DFT results

r2SCAN predicts that Mn replacing Cr (3-fold site) in cubic C6 Cr23 (space group Fm-3m, no. 225) (1 out of 23) has a substitution energy of 0.13 eV.